At the HSE06-D3(BJ)//r2SCAN+rVV10 level, the etch step (*O)3Si(OCH3) + HF(g) → (*O)3SiF + CH3OH(g) (HF replacing OCH3) on (101) face of α-cristobalite SiO$_{2}$ carrying 4.9 OCH$_{3}$ per nm² (computational cell spanning 1.63 nm² in the surface plane) shows a calculated E$_{g}$ of the thin slab before reaction, surface states included of 6.95 eV, an energy of the highest occupied state of the initial slab, referenced to vacuum of -7.59 eV, a lowest unoccupied orbital energy of the initial slab on the absolute vacuum scale of -0.64 eV, a calculated E$_{g}$ of the thin slab at the TS, surface states included of 6.83 eV, a calculated band gap E$_{g}$ of the thin slab after reaction (surface states included, any gas-phase product removed) of 7.07 eV and an E$_{HOMO}$ of the reacted slab (E$_{vac}$ = 0, any gas product removed) of -7.68 eV.